Simulation summary

Calculations on an O atom (bonded to 2 In, 1 Ga and 1 Zn; 2.58 Å from the defect) at an O vacancy (charge 0; the missing O was bonded to 1 In, 2 Ga and 1 Zn; nearest metals In at 1.6 Å, Zn at 2.0 Å, Ga at 2.3 Å, Ga at 2.5 Å and Ga at 2.8 Å) in a-InGaZnO₄ with r2SCAN (remark: such values missed their lab check; a learned potential made the glass) yield a NQCC C_Q for ¹⁷O of 4.70 MHz and a quadrupolar asymmetry parameter ηQ of 0.76.